Relaxed structures from a DFT study of a Si vacancy near the interface of pseudomorphic Si0.5Ge0.5 on Si(001)

They can include metastable forms and reference structures, such as a clean host or a free molecule. Learned potentials proposed many of the starting structures, and made any amorphous part.

A periodic cell (Ge120Si359, charge +2), relaxed in HSE06:
479
Lattice="12.174 12.174 0 -12.174 12.174 0 0 0 33.1968" pbc="T T T"
Si -0.583 1.82 0.678
Ge -1.83 5.473 0.669
Ge 1.831 6.666 0.712
Si -6.715 7.972 0.684
Si 5.462 7.968 0.691
Ge -3.06 9.164 0.702
Ge 9.114 9.163 0.708
Ge 0.627 10.311 0.7
Si -7.909 11.575 0.725
Si 4.267 11.574 0.731
Ge -4.268 12.771 0.691
Ge 7.907 12.773 0.697
Si -0.581 13.989 0.671
Si -9.131 15.199 0.727
Si 3.043 15.196 0.734
Si -5.504 16.441 0.672
Si 6.671 16.442 0.672
Ge -1.832 17.646 0.669
Ge 1.832 18.844 0.719
Ge 0.626 22.486 0.705
Ge -6.105 6.115 2.05
Ge 0.024 0.023 2.115
Ge -1.178 3.63 2.101
Si 2.412 4.815 2.11
Ge 6.071 6.111 2.053
Ge -2.389 7.32 2.131
Si 1.227 8.495 2.121
Si -7.283 9.767 2.095
Si 4.892 9.765 2.098
Si -3.698 10.964 2.126
Si 8.476 10.964 2.13
Ge 0.025 12.195 2.112
Si -8.523 13.384 2.108
Si 3.651 13.383 2.114
Ge -4.928 14.628 2.109
Ge 7.246 14.631 2.112
Ge -1.176 15.8 2.098
Si 2.412 16.989 2.113
Ge -2.389 19.491 2.134
Si 1.227 20.671 2.127
Si 0.626 4.259 3.521
Ge 4.227 5.475 3.5
Ge -4.279 6.733 3.526
Si -0.537 7.88 3.518
Ge -9.118 9.153 3.51
Ge 3.055 9.15 3.509
Si -5.495 10.366 3.51
Si 6.678 10.365 3.513
Ge -1.859 11.557 3.509
Ge 10.315 11.558 3.512
Si -10.309 12.793 3.514
Si 1.863 12.79 3.516
Si -6.734 13.965 3.517
Si 5.441 13.966 3.52
Ge -3.048 15.216 3.521
Ge 9.125 15.219 3.525
Si 0.625 16.432 3.522
Ge 4.227 17.65 3.5
Ge -4.278 18.905 3.529
Si -0.537 20.054 3.522
Ge 1.222 2.43 4.944
Si 0.024 6.066 4.887
Si 3.645 7.306 4.9
Si -4.892 8.568 4.894
Si 7.282 8.566 4.896
Ge -1.181 9.701 4.906
Si -9.707 11.009 4.904
Si 2.465 11.007 4.904
Si -6.097 12.173 4.898
Si 6.077 12.173 4.9
Ge 1.222 14.603 4.945
Ge -7.315 15.792 4.943
Ge 4.859 15.794 4.945
Si 0.024 18.239 4.888
Si 3.645 19.482 4.9
Ge -1.181 21.875 4.908
Ge -3.681 4.877 4.966
Ge -2.453 13.387 4.993
Ge 9.721 13.388 4.995
Ge -3.679 17.047 4.966
Ge -1.78 5.48 6.347
Ge 1.842 6.662 6.313
Ge -6.702 7.905 6.29
Ge 5.471 7.904 6.291
Ge -3.055 9.091 6.322
Ge 0.643 10.424 6.335
Si -7.909 11.6 6.277
Si 4.264 11.599 6.277
Si -4.331 12.792 6.328
Si 7.843 12.793 6.329
Ge -1.78 17.652 6.348
Ge 1.843 18.836 6.313
Ge -3.055 21.265 6.323
Ge 0.645 22.599 6.335
Si -0.6 1.818 6.377
Si 3.035 3.058 6.367
Si -0.6 13.99 6.377
Si 3.034 15.231 6.368
Si -5.491 16.392 6.355
Si 6.683 16.394 6.356
Si -1.183 3.628 7.725
Si 2.463 4.851 7.748
Ge 1.201 8.526 7.737
Ge -7.323 9.781 7.699
Ge 4.849 9.78 7.699
Ge -3.625 10.99 7.722
Ge 8.548 10.99 7.722
Ge -8.518 13.391 7.745
Ge 3.655 13.39 7.746
Si -4.915 14.588 7.716
Si 7.258 14.59 7.717
Si -1.183 15.8 7.726
Si 2.463 17.025 7.749
Ge 1.202 20.701 7.737
Si 0.007 0.043 7.787
Si -2.456 7.28 7.758
Si 0.006 12.216 7.787
Ge -6.093 18.225 7.753
Ge 6.08 18.227 7.753
Si -2.456 19.453 7.758
Si -4.254 6.695 9.124
Ge 6.698 10.371 9.15
Si -1.794 11.55 9.142
Si 10.38 11.55 9.14
Si -6.691 14.042 9.148
Si 5.482 14.042 9.147
Ge -3.047 15.189 9.076
Ge 9.126 15.19 9.076
Si -4.253 18.867 9.124
Ge 0.629 4.24 9.159
Si 4.244 5.443 9.152
Ge -0.65 7.905 9.182
Ge -9.139 9.155 9.181
Ge 3.033 9.154 9.18
Ge -5.475 10.372 9.151
Si -10.355 12.797 9.162
Si 1.817 12.797 9.163
Ge 0.629 16.413 9.159
Si 4.244 17.617 9.152
Ge -0.649 20.078 9.181
Ge -3.66 4.871 10.516
Si -9.772 11.003 10.536
Si 2.399 11.001 10.536
Ge 9.737 13.358 10.55
Si -7.342 15.816 10.537
Si 4.831 15.816 10.537
Ge -3.658 17.044 10.516
Si 1.268 2.418 10.574
Si 0.036 6.078 10.562
Ge 3.659 7.264 10.581
Ge -4.861 8.499 10.565
Ge 7.313 8.499 10.563
Si -1.262 9.755 10.554
Ge -6.065 12.241 10.578
Ge 6.108 12.24 10.576
Ge -2.437 13.358 10.552
Si 1.267 14.591 10.575
Si 0.037 18.252 10.562
Ge 3.661 19.438 10.582
Si -1.26 21.929 10.552
Ge -1.803 5.494 11.945
Ge 0.583 10.365 11.938
Ge -1.8 17.666 11.946
Ge 0.585 22.54 11.934
Ge -0.57 1.807 11.969
Si 3.053 3.051 11.961
Si 1.822 6.636 11.969
Si -6.682 7.883 11.971
Si 5.492 7.883 11.968
Si -3.051 9.187 11.96
Si 9.124 9.187 11.957
Ge -7.959 11.608 11.954
Ge 4.213 11.608 11.95
Si -4.237 12.796 12.013
Si 7.936 12.796 12.01
Ge -0.57 13.981 11.972
Si 3.052 15.225 11.961
Ge -5.507 16.395 11.954
Ge 6.665 16.396 11.956
Si 1.823 18.809 11.969
Ge 1.216 8.483 13.341
Ge -7.286 9.729 13.339
Ge 4.885 9.729 13.336
Ge 1.219 20.659 13.337
Ge -1.214 3.656 13.409
Si 2.435 4.848 13.365
Ge 6.057 6.077 13.411
Ge -2.484 7.342 13.365
Si -3.613 10.983 13.359
Si 8.561 10.983 13.355
Si -0.018 12.153 13.389
Si -8.525 13.438 13.357
Si 3.646 13.436 13.354
Si -4.839 14.6 13.38
Si 7.333 14.599 13.377
Ge -1.212 15.829 13.415
Si 2.436 17.022 13.367
Ge 6.056 18.251 13.417
Ge -2.482 19.517 13.361
Si -0.015 24.328 13.386
Ge -10.346 12.791 14.745
Ge 1.827 12.792 14.745
Si 0.638 4.275 14.761
Si 4.213 5.452 14.795
Si -4.267 6.663 14.794
Ge -0.636 7.946 14.808
Ge 3.063 9.076 14.793
Ge -5.439 10.381 14.771
Ge 6.734 10.381 14.765
Si -1.819 11.558 14.761
Si 10.357 11.558 14.755
Ge -6.689 14.01 14.782
Ge 5.481 14.008 14.776
Si -3.074 15.241 14.783
Si 9.1 15.239 14.778
Si 0.642 16.448 14.768
Si 4.21 17.626 14.803
Si -4.266 18.838 14.789
Ge -0.632 20.123 14.801
Ge 3.064 21.248 14.793
Ge 1.223 2.468 16.193
Si -3.658 4.861 16.17
Ge 0.009 6.065 16.2
Si 3.653 7.248 16.197
Ge -4.858 8.494 16.195
Ge 7.314 8.496 16.188
Si -1.233 9.787 16.192
Ge -9.728 10.949 16.201
Ge 2.44 10.951 16.201
Si -6.089 12.18 16.198
Si 6.082 12.179 16.193
Ge -2.451 13.395 16.162
Ge 9.726 13.393 16.156
Ge 1.225 14.639 16.202
Si 4.865 15.844 16.183
Si -7.307 15.852 16.183
Si -3.66 17.043 16.169
Ge 0.011 18.247 16.197
Si 3.651 19.425 16.206
Si -1.229 21.962 16.186
Si 6.692 16.443 17.54
Si -5.478 16.451 17.546
Si -0.619 1.832 17.575
Si -1.858 5.45 17.57
Si 1.847 6.697 17.586
Si -6.718 7.89 17.57
Si 5.455 7.892 17.565
Si -3.02 9.141 17.576
Si 0.578 10.357 17.573
Si -7.883 11.568 17.578
Si 4.288 11.571 17.575
Si -4.284 12.777 17.57
Si 7.889 12.775 17.559
Si -0.621 14.009 17.58
Si -9.093 15.231 17.574
Si 3.087 15.229 17.586
Si -1.854 17.632 17.562
Si 1.841 18.872 17.596
Si -3.019 21.317 17.564
Si 0.582 22.528 17.57
Si 0.003 0.01 18.923
Si -1.229 3.638 18.944
Si 2.446 4.869 18.936
Si 6.086 6.092 18.934
Si -2.426 7.298 18.919
Si 1.209 8.528 18.922
Si -7.303 9.728 18.924
Si 4.859 9.728 18.916
Si -3.658 10.957 18.93
Si 8.516 10.958 18.917
Si -0.009 12.184 18.931
Si -8.507 13.395 18.926
Si 3.669 13.386 18.941
Si -4.879 14.62 18.913
Si 7.3 14.608 18.913
Si -1.234 15.829 18.936
Si 2.446 17.043 18.945
Si 6.091 18.251 18.928
Si -2.429 19.483 18.917
Si 1.207 20.71 18.935
Si 0.608 4.263 20.283
Si 4.267 5.475 20.296
Si -4.257 6.696 20.279
Si -0.607 7.907 20.285
Si -9.131 9.133 20.285
Si 3.034 9.139 20.281
Si -5.479 10.335 20.288
Si 6.692 10.338 20.266
Si -1.834 11.573 20.289
Si 10.344 11.57 20.268
Si -10.342 12.786 20.278
Si 1.824 12.792 20.282
Si -6.69 14.004 20.288
Si 5.499 14.009 20.302
Si -3.057 15.218 20.287
Si 9.105 15.209 20.299
Si 0.603 16.436 20.283
Si 4.272 17.649 20.297
Si -4.245 18.878 20.288
Si -0.62 20.075 20.297
Si 1.224 2.438 21.635
Si -3.649 4.869 21.649
Si 0.004 6.087 21.645
Si 3.644 7.308 21.635
Si -4.864 8.514 21.648
Si -1.222 9.739 21.638
Si -9.731 10.962 21.637
Si 2.422 10.962 21.637
Si -6.085 12.17 21.639
Si -2.446 13.396 21.65
Si 1.21 14.614 21.645
Si -3.66 17.051 21.648
Si 3.657 19.479 21.645
Si 7.284 8.546 21.66
Si 6.087 12.134 21.657
Si 9.754 13.362 21.665
Si -7.302 15.824 21.651
Si 4.872 15.821 21.661
Si 0.004 18.263 21.654
Si -1.218 21.947 21.652
Si -0.601 1.843 23.001
Si 3.042 3.044 23.003
Si -1.822 5.484 23.003
Si 1.827 6.699 23.003
Si -6.689 7.902 23.003
Si 5.468 7.9 23.002
Si -3.041 9.13 23.005
Si 0.6 10.358 23
Si -7.909 11.561 23
Si 4.242 11.576 23
Si -4.266 12.777 23.006
Si 7.902 12.799 22.993
Si -0.619 14.014 23.001
Si 3.035 15.222 23.004
Si -5.48 16.432 23.009
Si 6.705 16.423 23.001
Si -1.833 17.666 22.994
Si 1.834 18.868 23.004
Si -3.033 21.276 22.983
Si 0.622 22.517 22.998
Si 4.891 9.75 24.328
Si 12.149 12.168 24.329
Si -1.214 3.661 24.363
Si 2.435 4.871 24.36
Si -6.079 6.076 24.373
Si 6.082 6.081 24.364
Si -2.425 7.309 24.363
Si 1.228 8.534 24.353
Si -7.298 9.733 24.359
Si -3.653 10.954 24.364
Si -0.011 12.184 24.361
Si -8.536 13.384 24.353
Si 3.642 13.398 24.361
Si -4.877 14.602 24.363
Si 7.312 14.588 24.396
Si -1.228 15.84 24.371
Si 2.435 17.045 24.367
Si -2.441 19.497 24.395
Si 1.223 20.694 24.36
Si -3.035 3.059 25.726
Si 0.61 4.271 25.721
Si 4.258 5.472 25.722
Si -4.252 6.699 25.724
Si -0.597 7.922 25.724
Si -9.125 9.128 25.716
Si 3.057 9.14 25.724
Si -5.478 10.345 25.721
Si 6.676 10.345 25.732
Si -1.831 11.568 25.723
Si 10.366 11.575 25.739
Si -10.365 12.78 25.726
Si 1.817 12.791 25.717
Si -6.709 13.994 25.72
Si 5.461 14.012 25.722
Si -3.05 15.211 25.724
Si 0.606 16.439 25.722
Si 4.262 17.652 25.723
Si -4.267 18.852 25.725
Si -0.594 20.08 25.725
Si 1.212 2.44 27.072
Si -3.653 4.877 27.09
Si 0.003 6.096 27.082
Si 3.654 7.306 27.068
Si -4.869 8.522 27.081
Si 7.338 8.524 27.062
Si -1.217 9.744 27.081
Si -9.744 10.954 27.067
Si 2.438 10.966 27.067
Si -6.092 12.171 27.075
Si 6.114 12.197 27.061
Si -2.437 13.39 27.086
Si 9.703 13.393 27.07
Si 1.215 14.615 27.081
Si -7.307 15.82 27.078
Si 4.869 15.835 27.089
Si -3.653 17.031 27.089
Si 0 18.256 27.092
Si 3.65 19.478 27.078
Si -1.25 21.893 27.067
Si -0.601 1.813 28.429
Si 3.042 3.044 28.438
Si -1.823 5.482 28.442
Si 1.829 6.705 28.441
Si -6.698 7.907 28.433
Si 5.471 7.924 28.42
Si -3.046 9.134 28.441
Si 0.614 10.354 28.434
Si -7.918 11.566 28.433
Si 4.265 11.555 28.423
Si -4.27 12.782 28.438
Si -0.607 14.002 28.44
Si 3.042 15.223 28.439
Si -5.483 16.426 28.442
Si 6.697 16.434 28.446
Si -1.829 17.647 28.445
Si 1.828 18.873 28.441
Si 0.604 22.541 28.422
Si 9.125 9.131 28.462
Si 7.907 12.785 28.459
Si -1.223 3.646 29.79
Si 2.44 4.875 29.792
Si 6.088 6.088 29.784
Si -2.443 7.306 29.799
Si 1.222 8.535 29.794
Si -7.31 9.734 29.782
Si 4.875 9.739 29.784
Si -3.657 10.962 29.799
Si 8.517 10.962 29.812
Si -12.17 12.175 29.798
Si 0.015 12.179 29.796
Si -8.528 13.39 29.793
Si 3.663 13.395 29.785
Si -4.877 14.6 29.806
Si 7.296 14.612 29.814
Si -1.214 15.822 29.804
Si 2.439 17.049 29.802
Si 6.079 18.259 29.799
Si -2.443 19.467 29.807
Si 1.205 20.705 29.786
Si 0.619 4.248 31.146
Si -0.612 7.92 31.142
Si -9.132 9.14 31.146
Si -5.493 10.35 31.148
Si -1.818 11.573 31.145
Si -0.614 20.093 31.147
Si 4.261 5.487 31.16
Si -4.275 6.697 31.157
Si 3.05 9.135 31.154
Si 6.683 10.349 31.158
Si 10.355 11.574 31.155
Si -10.338 12.78 31.168
Si 1.845 12.775 31.161
Si -6.712 14.002 31.164
Si 5.464 14.003 31.169
Si -3.045 15.209 31.156
Si 9.133 15.212 31.159
Si 0.62 16.427 31.156
Si 4.26 17.656 31.171
Si -4.279 18.869 31.16
Si 1.235 2.434 32.527
Si -3.689 4.857 32.502
Si 0.003 6.087 32.475
Si 3.67 7.32 32.516
Si -4.899 8.526 32.508
Si 7.277 8.522 32.514
Si -1.218 9.747 32.493
Si -9.704 10.957 32.525
Si 2.478 10.959 32.525
Si -6.121 12.164 32.51
Si 6.054 12.167 32.516
Si -2.406 13.393 32.515
Si 9.767 13.397 32.521
Si 1.244 14.606 32.525
Si -7.328 15.825 32.529
Si 4.843 15.824 32.538
Si -3.691 17.025 32.502
Si 0.006 18.263 32.485
Si 3.662 19.497 32.514
Si -1.22 21.919 32.499

A periodic cell (Ge120Si359, charge +1, net moment 1 μB), relaxed in HSE06:
479
Lattice="12.174 12.174 0 -12.174 12.174 0 0 0 33.1968" pbc="T T T"
Si -0.58 1.827 0.673
Ge -1.827 5.479 0.667
Ge 1.839 6.675 0.706
Si -6.713 7.978 0.684
Si 5.465 7.976 0.683
Ge -3.057 9.171 0.701
Ge 9.114 9.17 0.702
Ge 0.633 10.317 0.693
Si -7.905 11.582 0.722
Si 4.269 11.58 0.724
Ge -4.266 12.778 0.689
Ge 7.908 12.779 0.691
Si -0.581 13.997 0.669
Si -9.122 15.212 0.716
Si 3.042 15.202 0.731
Si 6.671 16.448 0.67
Si -5.502 16.451 0.664
Ge -1.835 17.655 0.663
Ge 1.828 18.851 0.713
Ge 0.626 22.491 0.699
Ge -6.105 6.119 2.049
Ge 6.073 6.119 2.047
Ge 0.026 0.028 2.11
Ge -1.177 3.635 2.099
Si 2.415 4.822 2.105
Ge -2.387 7.325 2.13
Si 1.23 8.501 2.117
Si -7.282 9.773 2.094
Si 4.893 9.771 2.093
Si -3.696 10.969 2.125
Si 8.477 10.969 2.126
Ge 0.027 12.2 2.107
Si -8.519 13.394 2.101
Si 3.651 13.387 2.11
Ge -4.927 14.636 2.103
Ge 7.247 14.635 2.109
Ge -1.178 15.808 2.093
Si 2.409 16.995 2.109
Ge -2.39 19.498 2.13
Si 1.227 20.676 2.124
Ge -3.048 3.048 3.522
Si 0.629 4.263 3.517
Ge 4.229 5.48 3.496
Ge -4.278 6.736 3.525
Si -0.533 7.884 3.516
Ge -9.117 9.156 3.507
Ge 3.057 9.155 3.505
Si -5.493 10.369 3.51
Si 6.679 10.369 3.51
Ge -1.856 11.561 3.507
Ge 10.317 11.562 3.508
Si -10.306 12.798 3.509
Si 1.864 12.794 3.513
Si -6.731 13.97 3.514
Si 5.441 13.968 3.517
Ge -3.049 15.222 3.518
Si 0.624 16.437 3.519
Ge 4.226 17.654 3.497
Ge -4.279 18.91 3.527
Si -0.537 20.058 3.519
Ge 1.224 2.433 4.941
Si 0.025 6.069 4.884
Si 3.646 7.31 4.898
Si -4.891 8.569 4.894
Si 7.282 8.57 4.895
Ge -1.18 9.704 4.904
Si -9.706 11.013 4.901
Si 2.466 11.01 4.902
Si -6.096 12.177 4.897
Si 6.077 12.176 4.898
Ge 1.221 14.606 4.942
Ge -7.314 15.796 4.941
Ge 4.858 15.796 4.943
Si 0.023 18.242 4.886
Si 3.645 19.484 4.899
Ge -1.181 21.879 4.906
Ge -3.681 4.878 4.965
Ge -2.453 13.39 4.991
Ge 9.721 13.39 4.993
Ge -3.68 17.052 4.964
Ge -1.779 5.48 6.346
Ge 1.844 6.663 6.312
Ge -6.701 7.906 6.29
Ge 5.472 7.906 6.29
Ge -3.053 9.092 6.322
Ge 0.645 10.425 6.335
Si -7.908 11.601 6.276
Si 4.264 11.6 6.276
Si -4.33 12.793 6.327
Si 7.843 12.793 6.328
Ge -1.78 17.654 6.348
Ge 1.843 18.837 6.312
Ge -3.054 21.266 6.323
Ge 0.646 22.601 6.333
Si -0.598 1.818 6.375
Si 3.036 3.059 6.366
Si -0.6 13.992 6.376
Si 3.033 15.232 6.367
Si -5.491 16.394 6.354
Si 6.683 16.394 6.355
Si -1.182 3.627 7.725
Si 2.463 4.852 7.748
Ge 1.201 8.526 7.737
Ge -7.324 9.781 7.7
Ge 4.849 9.781 7.7
Ge -3.626 10.99 7.723
Ge 8.548 10.991 7.723
Ge -8.518 13.391 7.745
Ge 3.654 13.39 7.747
Si -4.916 14.589 7.717
Si 7.258 14.589 7.717
Si -1.183 15.801 7.726
Si 2.462 17.025 7.749
Ge 1.202 20.701 7.737
Si 0.007 0.044 7.786
Si -2.456 7.279 7.758
Si 0.006 12.216 7.787
Ge -6.093 18.226 7.754
Ge 6.08 18.226 7.754
Si -2.456 19.454 7.759
Si -4.253 6.692 9.125
Si -1.794 11.547 9.143
Si 10.381 11.549 9.141
Si -6.692 14.04 9.148
Si 5.482 14.04 9.148
Ge -3.047 15.188 9.078
Ge 9.127 15.187 9.076
Si -4.253 18.867 9.126
Ge 0.63 4.238 9.159
Si 4.243 5.442 9.154
Ge -0.649 7.902 9.183
Ge -9.14 9.153 9.182
Ge 3.033 9.152 9.182
Ge -5.475 10.369 9.153
Ge 6.699 10.37 9.152
Si -10.355 12.796 9.163
Si 1.817 12.793 9.165
Ge 0.629 16.411 9.161
Si 4.244 17.615 9.154
Ge -0.648 20.077 9.184
Ge -3.659 4.867 10.518
Si -9.774 11 10.538
Si 2.398 10.997 10.541
Si -7.344 15.813 10.539
Si 4.832 15.813 10.539
Ge -3.658 17.042 10.519
Si 1.266 2.415 10.576
Si 0.035 6.075 10.565
Ge 3.658 7.261 10.585
Ge -4.862 8.495 10.568
Ge 7.312 8.497 10.566
Si -1.262 9.752 10.556
Ge -6.067 12.238 10.579
Ge 6.107 12.238 10.579
Ge -2.437 13.355 10.553
Ge 9.737 13.355 10.553
Si 1.267 14.588 10.577
Si 0.037 18.25 10.566
Ge 3.66 19.435 10.585
Si -1.261 21.928 10.555
Ge -1.803 5.488 11.949
Ge 0.582 10.357 11.944
Ge 0.584 22.537 11.939
Ge -0.571 1.802 11.974
Si 1.82 6.631 11.973
Si -6.683 7.878 11.976
Si 5.491 7.88 11.972
Si -3.051 9.181 11.963
Si 9.124 9.184 11.961
Ge -7.962 11.603 11.956
Ge 4.213 11.603 11.955
Si -4.238 12.791 12.013
Si 7.936 12.791 12.014
Ge -0.57 13.975 11.975
Si -9.123 15.221 11.965
Si 3.053 15.22 11.964
Ge -5.508 16.391 11.956
Ge 6.667 16.39 11.958
Ge -1.8 17.662 11.95
Si 1.823 18.805 11.974
Ge -7.29 9.725 13.344
Ge 4.884 9.724 13.342
Ge 1.217 20.654 13.343
Ge -1.217 3.649 13.415
Si 2.431 4.843 13.371
Ge 6.056 6.072 13.416
Ge -2.485 7.335 13.37
Ge 1.212 8.473 13.351
Si -3.615 10.977 13.36
Si 8.56 10.978 13.361
Si -0.017 12.147 13.393
Si -8.53 13.432 13.36
Si 3.647 13.431 13.359
Si -4.842 14.593 13.38
Si 7.334 14.592 13.383
Ge -1.212 15.823 13.417
Si 2.438 17.016 13.371
Ge 6.059 18.243 13.419
Ge -2.484 19.513 13.367
Si -0.019 24.323 13.393
Ge 1.828 12.784 14.75
Si 0.634 4.266 14.771
Si 4.211 5.446 14.8
Si -4.266 6.653 14.801
Ge -0.639 7.93 14.821
Ge 3.062 9.068 14.799
Ge -5.44 10.374 14.774
Ge 6.733 10.373 14.774
Si -1.819 11.55 14.762
Si 10.354 11.552 14.764
Ge -10.35 12.785 14.753
Ge -6.693 14.001 14.781
Ge 5.483 13.999 14.783
Si -3.075 15.232 14.782
Si 9.099 15.23 14.787
Si 0.644 16.44 14.77
Si 4.217 17.615 14.804
Si -4.267 18.832 14.794
Ge -0.633 20.117 14.809
Ge 3.061 21.245 14.801
Ge 1.213 2.46 16.206
Si -3.661 4.85 16.181
Ge -0.002 6.045 16.219
Si 3.651 7.241 16.205
Ge -4.858 8.487 16.197
Ge 7.313 8.488 16.198
Si -1.234 9.778 16.195
Ge -9.738 10.945 16.213
Ge 2.443 10.944 16.208
Si -6.093 12.172 16.2
Si 6.084 12.171 16.203
Ge -2.452 13.386 16.162
Ge 9.72 13.384 16.169
Ge 1.229 14.631 16.206
Si -7.312 15.84 16.182
Si 4.87 15.834 16.191
Si -3.661 17.032 16.169
Ge 0.013 18.237 16.198
Si 3.658 19.414 16.201
Si -1.234 21.955 16.197
Si -5.483 16.437 17.54
Si -0.628 1.82 17.594
Si -1.868 5.419 17.598
Si 1.842 6.686 17.592
Si -6.717 7.882 17.573
Si 5.453 7.884 17.575
Si -3.02 9.129 17.579
Si 0.578 10.348 17.576
Si -7.887 11.562 17.583
Si 4.291 11.561 17.586
Si -4.287 12.767 17.57
Si 7.887 12.764 17.578
Si -0.622 14.001 17.578
Si -9.098 15.224 17.58
Si 3.092 15.215 17.592
Si 6.696 16.427 17.557
Si -1.854 17.623 17.561
Si 1.852 18.859 17.587
Si -3.022 21.309 17.579
Si 0.571 22.522 17.587
Si 2.44 4.86 18.945
Si -2.43 7.285 18.926
Si 1.208 8.519 18.925
Si -7.303 9.721 18.926
Si 4.868 9.722 18.932
Si -3.659 10.948 18.93
Si 8.511 10.946 18.939
Si -0.012 12.177 18.929
Si -8.514 13.389 18.932
Si -4.88 14.61 18.912
Si 7.298 14.594 18.937
Si -1.233 15.818 18.934
Si 2.45 17.031 18.942
Si -6.087 18.247 18.93
Si 6.091 18.243 18.931
Si -2.427 19.467 18.918
Si 1.216 20.69 18.924
Si -1.259 3.6 18.989
Si 12.152 12.174 18.952
Si 3.679 13.376 18.954
Si 0.598 4.25 20.291
Si 4.265 5.471 20.299
Si -4.257 6.678 20.287
Si -0.609 7.898 20.288
Si 3.033 9.132 20.283
Si -5.479 10.327 20.289
Si 6.694 10.328 20.299
Si -1.835 11.565 20.289
Si 10.325 11.552 20.316
Si -10.351 12.779 20.285
Si 1.821 12.784 20.278
Si -6.694 14 20.29
Si 5.504 13.985 20.329
Si -3.059 15.21 20.285
Si 0.607 16.425 20.279
Si 4.272 17.639 20.3
Si -4.253 18.867 20.281
Si -0.601 20.059 20.281
Si 3.042 21.3 20.283
Si 9.088 15.135 20.374
Si 1.203 2.425 21.645
Si 3.655 7.309 21.641
Si -4.865 8.504 21.65
Si -1.226 9.731 21.638
Si -9.734 10.954 21.64
Si 2.408 10.956 21.632
Si -6.084 12.166 21.639
Si -2.445 13.389 21.646
Si 1.212 14.605 21.642
Si -3.656 17.04 21.641
Si 0.007 18.246 21.643
Si 3.657 19.473 21.644
Si -1.217 21.891 21.637
Si -3.655 4.849 21.659
Si 0.004 6.08 21.651
Si 7.319 8.519 21.657
Si 6.096 12.129 21.699
Si -7.307 15.82 21.654
Si 4.873 15.815 21.664
Si 9.659 13.266 21.791
Si -0.635 1.828 23.007
Si 3.03 3.041 23.003
Si -1.825 5.477 23.006
Si 1.833 6.698 23.003
Si -6.691 7.899 23.005
Si 5.484 7.921 22.997
Si -3.044 9.126 23.005
Si 0.596 10.348 22.999
Si -7.91 11.559 22.998
Si 4.221 11.572 22.988
Si -4.266 12.778 23.005
Si -0.614 13.996 22.999
Si 3.033 15.219 23.005
Si -5.481 16.437 23.005
Si 6.7 16.413 23.016
Si -1.821 17.637 22.991
Si 1.831 18.863 22.999
Si -3.018 21.28 22.999
Si 0.613 22.499 22.986
Si 7.834 12.583 23.257
Si 4.917 9.781 24.326
Si -12.169 12.168 24.319
Si -2.425 19.467 24.349
Si -1.219 3.657 24.37
Si 2.438 4.873 24.36
Si 6.089 6.096 24.356
Si -2.422 7.308 24.365
Si 1.242 8.535 24.354
Si -7.297 9.734 24.357
Si -3.653 10.955 24.362
Si -0.008 12.174 24.36
Si -8.527 13.388 24.35
Si 3.642 13.399 24.362
Si -4.874 14.609 24.359
Si 7.289 14.576 24.397
Si -1.219 15.821 24.36
Si 2.434 17.045 24.364
Si 6.094 18.249 24.373
Si 1.227 20.69 24.357
Si 6.824 10.563 25.508
Si -3.053 3.066 25.721
Si 0.609 4.277 25.719
Si 4.265 5.485 25.714
Si -4.252 6.703 25.723
Si -0.59 7.929 25.72
Si -9.125 9.133 25.712
Si 3.082 9.158 25.708
Si -5.478 10.348 25.719
Si -1.832 11.573 25.722
Si -10.349 12.788 25.731
Si 1.817 12.794 25.715
Si -6.703 14.002 25.718
Si 5.445 14.044 25.74
Si -3.05 15.228 25.718
Si 0.605 16.439 25.718
Si 4.256 17.665 25.723
Si -4.255 18.896 25.702
Si -0.599 20.071 25.704
Si 10.493 11.627 25.838
Si 7.357 8.654 26.932
Si 6.101 12.207 27.037
Si 1.217 2.45 27.071
Si -3.652 4.883 27.091
Si 0.01 6.104 27.081
Si 3.668 7.325 27.056
Si -4.867 8.527 27.08
Si -1.215 9.75 27.08
Si -9.734 10.959 27.066
Si 2.442 10.971 27.063
Si -6.088 12.178 27.072
Si -2.439 13.403 27.081
Si 9.702 13.425 27.093
Si 1.215 14.619 27.079
Si -7.302 15.832 27.072
Si 4.855 15.858 27.098
Si -3.657 17.063 27.071
Si 0.001 18.261 27.083
Si 3.649 19.489 27.077
Si -1.232 21.876 27.076
Si 5.52 7.984 28.346
Si -0.591 1.832 28.44
Si 3.049 3.055 28.433
Si -1.819 5.493 28.44
Si 1.843 6.719 28.431
Si -6.697 7.914 28.432
Si -3.044 9.141 28.439
Si 9.108 9.15 28.429
Si 0.618 10.362 28.428
Si -7.911 11.573 28.433
Si 4.273 11.573 28.41
Si -4.267 12.793 28.435
Si 7.889 12.794 28.45
Si -0.608 14.01 28.436
Si 3.034 15.234 28.444
Si -5.476 16.446 28.43
Si 6.694 16.445 28.447
Si -1.831 17.659 28.434
Si 1.826 18.879 28.438
Si 0.619 22.548 28.426
Si 6.099 6.136 29.738
Si 0.007 0.009 29.797
Si -1.218 3.664 29.796
Si 2.447 4.889 29.785
Si -6.094 6.094 29.801
Si -2.441 7.314 29.798
Si 1.225 8.543 29.789
Si -7.306 9.741 29.782
Si 4.882 9.75 29.76
Si -3.655 10.971 29.796
Si 8.518 10.974 29.799
Si 0.016 12.186 29.792
Si -8.524 13.4 29.789
Si 3.662 13.401 29.78
Si -4.876 14.616 29.797
Si 7.296 14.621 29.811
Si -1.217 15.833 29.797
Si 2.435 17.059 29.804
Si -2.453 19.486 29.782
Si 1.209 20.709 29.787
Si 0.629 4.262 31.145
Si 4.279 5.514 31.132
Si -0.607 7.928 31.139
Si -9.128 9.146 31.146
Si 3.061 9.144 31.138
Si -5.489 10.358 31.146
Si 6.683 10.358 31.145
Si -1.815 11.581 31.141
Si 10.353 11.582 31.148
Si -4.279 18.882 31.143
Si -0.623 20.104 31.133
Si -3.041 3.047 31.157
Si -4.273 6.706 31.157
Si -10.333 12.788 31.165
Si 1.846 12.785 31.156
Si -6.707 14.013 31.158
Si 5.463 14.011 31.165
Si -3.044 15.218 31.151
Si 0.615 16.437 31.155
Si 4.259 17.662 31.17
Si 1.24 2.444 32.524
Si -3.688 4.865 32.502
Si 0.007 6.098 32.475
Si 3.675 7.331 32.505
Si -4.897 8.534 32.508
Si 7.278 8.532 32.503
Si -1.216 9.755 32.49
Si -9.701 10.964 32.523
Si 2.482 10.965 32.515
Si -6.119 12.174 32.506
Si 6.056 12.173 32.509
Si -2.405 13.402 32.51
Si 9.769 13.405 32.516
Si 1.241 14.614 32.522
Si -7.321 15.847 32.511
Si 4.843 15.83 32.536
Si -3.692 17.039 32.49
Si -0.001 18.275 32.477
Si 3.663 19.502 32.515
Si -1.221 21.928 32.492
